DFT results

PBE0 run on monoclinic hafnium oxide, substitutional Zr on the Hf site neighboring a vacancy on the Hf sublattice (remark: the host may rearrange around Zr_Hf–v_Hf(0); the host may rearrange around v_Hf(0)) finished: E_b (energy released on pairing) for Zr_Hf⁰ + V_Hf⁰ -> (Zr_Hf–V_Hf)⁰ = 0.04 eV
PBE0 run on α-quartz silica (space group P3₂21), substitutional Al on the Si site neighboring substitutional N on the O site finished: E_b (energy released on pairing) for Al_Si⁰ + N_O⁺ -> (Al_Si–N_O)⁺ = 1.80 eV, E_b (energy released on pairing) for Al_Si⁰ + N_O⁰ -> (Al_Si–N_O)⁰ = 1.61 eV, E_b (energy released on pairing) for Al_Si⁻ + N_O⁰ -> (Al_Si–N_O)⁻ = -0.18 eV, E_b (energy released on pairing) for Al_Si⁻ + N_O⁻ -> (Al_Si–N_O)²⁻ = -2.04 eV
r2SCAN run on α-alumina, substitutional Cl on the O site neighboring a vacancy on the O sublattice (remark: the host may rearrange around Cl_O–v_O(-1); the host may rearrange around Cl_O(-1)) finished: E_b (energy released on pairing) for Cl_O⁻ + V_O⁰ -> (Cl_O–V_O)⁻ = 2.26 eV
PBE0 run on monoclinic zirconia (space group P2₁/c), substitutional C on the O site neighboring substitutional Ge on the Zr site (remark: some electrons of C_O–Ge_Zr(-4) may be the host's own) finished: E_b (energy released on pairing) for C_O²⁻ + Ge_Zr²⁻ -> (C_O–Ge_Zr)⁴⁻ = -0.83 eV
HSE06 run on monoclinic HZO (HfZrO₄) (space group Pc), substitutional Ta on the Hf site neighboring substitutional Y on the Hf site, compositionally ordered alloy (remark: some electrons of Ta_Hf–Y_Hf(-5) may be the host's own; Ta_Hf–Y_Hf(-5) may not be converged; some electrons of Ta_Hf(-4) may be the host's own) finished: E_b (energy released on pairing) for Fermi level at the conduction band minimum = -0.37 eV
HSE06 run on 4H-silicon carbide (space group P6₃mc), substitutional vanadium on the Si site neighboring a C interstitial finished: E_b (energy released on pairing) for Fermi level at the valence band maximum = 0.94 eV, E_b (energy released on pairing) for Fermi level in the middle of the gap = 2.17 eV, E_b (energy released on pairing) for Fermi level at the conduction band minimum = 1.16 eV, E_b (energy released on pairing) for neutral pair from neutral constituents = 2.17 eV
HSE06 run on wurtzite gallium nitride, substitutional Ca on the Ga site neighboring a vacancy on the Ga sublattice (remark: the host may rearrange around Ca_Ga–v_Ga(0); Ca_Ga–v_Ga can rearrange into a lower defect) finished: E_b (energy released on pairing) for Ca_Ga⁻ + V_Ga⁺ -> (Ca_Ga–V_Ga)⁰ = 1.85 eV